First-principles data

MgNScY<sub>2</sub> (space group P4/mmm, No. 123) | r2SCAN meta-GGA | occupation n_4d per Y atom 2.2 | occupied Y 4d band centre relative to E<sub>F</sub> -1.57 eV | occupation n_3d per Sc atom 1.7 | occupied Sc 3d band centre relative to E<sub>F</sub> -1.80 eV | occupation n_2p per N atom 4.2 | occupied N 2p band centre relative to E<sub>F</sub> -3.87 eV
Al<sub>2</sub>BFe<sub>6</sub> (space group Fm-3m, No. 225) | r2SCAN meta-GGA | fractional change in magnetic moment per fractional change in volume 0.79 | K 159 GPa
Ca<sub>2</sub>MgO<sub>6</sub>Tc (space group P2<sub>1</sub>/c, No. 14) | HSE06 hybrid DFT | theoretical band gap 1.26 eV
Mo<sub>2</sub>NiPt (space group Pmmn, No. 59) | r2SCAN meta-GGA | elastic constant C<sub>11</sub> 502 GPa | elastic constant C<sub>12</sub> 157 GPa | elastic constant C<sub>13</sub> 191 GPa | elastic constant C<sub>22</sub> 472 GPa | elastic constant C<sub>23</sub> 192 GPa | elastic constant C<sub>33</sub> 438 GPa
Sr3Mg4Ge4 (space group Immm) | r2SCAN meta-GGA | DOS at E<sub>F</sub> 0.098 per eV per atom
La<sub>5</sub>Pb<sub>3</sub>Ru (space group P6<sub>3</sub>/mcm, No. 193) | r2SCAN meta-GGA | average interband ε₂ between 800 and 2500 nm 31
La2Au3Sn6 (space group I4mm) | r2SCAN meta-GGA | ħω_p 3.67 eV | root-mean-square Fermi velocity 5.53 ×10⁵ m/s | resistivity–mean free path product (ρλ) 22.5 ×10⁻¹⁶ Ω m² | smallest intraband plasma frequency 2.65 eV | largest principal value of ω<sub>p</sub> 4.08 eV | product of resistivity and electron mean free path along the most favourable axis 18.4 ×10⁻¹⁶ Ω m²
Ce<sub>4</sub>N<sub>5</sub>U (space group I4/mmm, No. 139) | r2SCAN meta-GGA | μ_0M_s 0.044 T | degree of spin polarisation at the Fermi energy 42 %
CaP<sub>2</sub>Pd<sub>3</sub> (space group C2/m, No. 12) | r2SCAN meta-GGA | ρ × λ (worst axis) 21.4 ×10⁻¹⁶ Ω m²
RaZnS2 (space group Cmcm) | r2SCAN+rVV10 | occupation n_3d per Zn atom 10 | DOS-weighted average of E − E<sub>VBM</sub> over occupied Zn 3d states -6.32 eV | occupation n_3p per S atom 5.4 | DOS-weighted average of E − E<sub>VBM</sub> over occupied S 3p states -1.87 eV
O<sub>6</sub>Se<sub>2</sub>Sn (space group R3, No. 146) | r2SCAN+rVV10 | principal component of the electric field gradient at the tin site -3.81 ×10²¹ V/m² | Sn quadrupolar asymmetry parameter η<sub>Q</sub> 0.00
B<sub>4</sub>Ir<sub>5</sub>Sc<sub>2</sub> (space group Fmmm, No. 69) | r2SCAN meta-GGA | shortest Ir–B distance 2.09 Å | shortest Sc–B distance 2.95 Å